Computed values

## P$_4$SeO$_7$ (P$\bar{1}$, no. 2), at a pressure of 2 GPa
rev-vdW-DF2 results
volume per atom: 14.0 Å3/atom

## TiMo3S2Te6 (P3m1), at 4.5 GPa
DFT-HSE06 results
mean density of states in a window of roughly ±0.4 eV centred on E$_F$: 0.182 states/eV per atom